Calculated properties

1. α-quartz SiO2 in P3221, interstitial B, charge +3: r²SCAN ⟨q<sub>Bader</sub>⟩ over 4 O atoms at 1.5 Å from the defect centre -1.63 e, ⟨q<sub>Bader</sub>⟩ over 2 Si atoms at 2.4 Å from the defect centre 3.20 e, ⟨q<sub>Bader</sub>⟩ over 2 Si atoms at 3.0 Å from the defect centre 3.22 e, ⟨q<sub>Bader</sub>⟩ over 2 Si atoms at 3.1 Å from the defect centre 3.22 e, ⟨q<sub>Bader</sub>⟩ over 2 O atoms at 3.2 Å from the defect centre -1.61 e, ⟨q<sub>Bader</sub>⟩ over 3 O atoms at 3.4 Å from the defect centre -1.60 e